crystal  symmetry  theory  remark  lowest zone-center optical phonon frequency (negative if imaginary) [cm⁻¹]
Cu2FeAlO4  P-3m1, trigonal  GGA-PBEsol  doubtful  67.39
MnNi2Zn  I4/mmm, tetragonal  GGA-PBEsol  -  194.7
Ag8Zn2Ga  C2/m, monoclinic  PET-OMat-S (machine-learned potential)  -  38.45
Ta2Co3Au2  R-3m, rhombohedral  MACE-MPA-0 (machine-learned potential)  -  76.37
Sc2Zr2N3  C2/m, monoclinic  SevenNet-0 (machine-learned potential)  -  127.8
SrScCuSSe2  Cmcm, orthorhombic  PET-MAD-S 1.6 (machine-learned potential)  -  71.39
PdAu3In  Cmcm, orthorhombic  GGA-PBEsol  -  39.79
CaAgGe2  P21/m, monoclinic  PET-OMat-S (machine-learned potential)  -  58.97
Ta2Nb5  I4/mmm, tetragonal  GGA-PBEsol  -  33.51
CuHfP2  P4/nmm, tetragonal  WC  -  67.62
HfTiBi  Pnma, orthorhombic  GGA-PBEsol  -  39.32
CaLa2O2  I4/mmm  MACE-MPA-0 (machine-learned potential)  doubtful: it relaxed to a cell whose proportions differ from the given one's by over 8%  78.65
Hf2CoNi6  C2/m  GGA-PBEsol  -  92.29
AuBiAs  P213  GGA-PBEsol  -  36.00
RbSnInCl6  P312, trigonal  GGA-PBEsol  -  -28.11
Y3Ag2Si4  C2/m  GGA-PBEsol  -  57.70